Computed values

We ran r²SCAN with semicore states on an In atom (bonded to 4 O at 2.03 to 2.15 Å) in amorphous In-Zn oxide (In:Zn = 2:1) (defect-free, quenched sample 8) (remark: such values missed their lab check, which had only other elements; a learned potential made the glass) and found that its ¹¹⁵In C_Q is -362 MHz.

We ran r²SCAN on HSE06 geometries on a substitutional Ta impurity at the Hf site neighboring a substitutional Al impurity at the Zr site in ordered Hf0.5Zr0.5O2 (#7) (polar orthorhombic phase, Hf and Zr in alternate (001) planes, charge -1, spin 1/2, about C1 symmetry, nucleus: Hf with 7 O at 2.04 to 2.25 Å, 3.49 Å from the atom with the most spin) (remark: hardly checked against measurements for such a metal; the isotropic part lacks core polarization) and found that its isotropic hyperfine coupling constant of ¹⁷⁷Hf is 17.5 MHz and its ¹⁷⁷Hf anisotropic hyperfine parameter b (A∥ = a + 2b) is 0.39 MHz.

When the aqueous oxidation of the Si-H bond of SiH-H on an edge of a ten-atom cage cut from silicon and capped with H, as on a (100) face (a cluster model of silicon) by H2O2 with HCl (3 further explicit waters, etchant at 1 mol/L, its parts already together, one-step oxidation) is calculated with r²SCAN-D4/SMD//B3LYP-D4 (remark: this method missed its lab check), the Gibbs energy of activation at 25 °C taken as the largest increase from the reactants or any preceding minimum is 83.1 kJ mol⁻¹ and the log10(k_Eyring/s⁻¹) per bond at 25 °C with 1 mol/L pre-associated etchant is -1.8.

We ran HSE06-D3(BJ)//r²SCAN+rVV10 on the reaction Sb(CH3)3(g) → Sb(CH3)2* + CH3* (dissociative adsorption; Sb(CH3)2 goes to the Sb atom and CH3 to the Ga atom) at two bonded surface atoms (bare Ga and bare Sb) on clean GaSb (110) facet (1.58 nm² surface cell) (remark: not checked against measurements) and found that its ΔE_ads before reaction (negative if bound) is -1.37 eV and its ΔE_rxn from the separated reactants to the product is -1.72 eV.

When a shorted capacitor of wurtzite Al0.67Sc0.33N (0001) on Pt(111) and under W(110) (8 cation planes thick, ordered alloy with zigzag chains of the rarer cation, fcc Pt and bcc W strained to fit the film, abrupt single-domain model) is calculated with PBEsol with a finer k-mesh on r²SCAN+rVV10 geometries (remark: not checked against measurements; an electrode reconstructed), the energy per unit area for upward polarization relative to downward is 1.86 J/m2.

When the decomposition of Si2H6* to SiH3SiH2* + H* over silicon-terminated TaSi2(10-12) with preadsorbed chlorine (9.2 atoms/nm²) (surface cell area 1.53 nm²) is calculated with RPBE//rev-vdW-DF2 (remark: the layer has a lower arrangement that the search missed; the surface itself rearranges; counts from the reactant's rearranged layer; the top may be too high, as its layer is in a higher form than the reactant's; may include a further rebuilding of the surface; the layer is metastable; no saddle was found on the path; it binds differently on the clean surface; the clean surface's value is doubtful), the change in peak energy of the proposed reaction pathway from the clean surface, both referenced to the gas phase is 2.94 eV.

We ran ωB97M-V/SMD//B3LYP-D4 on the first transition state in the aqueous oxidation of the Si-H bond of Si(SiH3)(OH)2-H (a cluster model of silicon) by H2O2 with HF (3 further explicit waters, etchant at 1 mol/L, its parts already together, multistep oxidation; at this point: Si-O forms and 2 H transfers) and found that its Wiberg index of the scissile Si–H bond to the leaving group is 0.86, its intrinsic atomic orbital partial charge on the central silicon atom is 1.21 e, its q_IAO(leaving H) is -0.22 e and its Wiberg bond index of the forming Si–O bond is 0.46.

When a shorted capacitor of wurtzite Al0.67Sc0.33N (0001) on Ti-ended TiN(111) and under W(110) (8 cation planes thick, ordered alloy with zigzag chains of the rarer cation, rock-salt TiN and bcc W strained to fit the film, abrupt single-domain model, polarized toward the top interface, planes counted from the interface that the polarization points away from) is calculated with r²SCAN+rVV10 (remark: not checked against measurements; the bottom electrode is strained by up to 5.6%), the average cation charge from Bader analysis in cation layer 1 is 2.14 e, the average cation charge from Bader analysis in cation layer 2 is 2.22 e, the average cation charge from Bader analysis in cation layer 3 is 2.23 e, the average cation charge from Bader analysis in cation layer 4 is 2.22 e, the average cation charge from Bader analysis in cation layer 5 is 2.22 e and the average cation charge from Bader analysis in cation layer 6 is 2.22 e.